- rhombohedral HgSr₂O₃ [#166]: mTASK calculated minimum vertical band gap 3.906 eV